- monoclinic Ir3Ni5Si8 (space group #8), neutral silicon-site vacancy (V_Si) (site 5 of 6), supercell of 32 atoms: PBEsol electronic density of states near the Fermi level (within about 0.4 eV) 0.302 states/eV per atom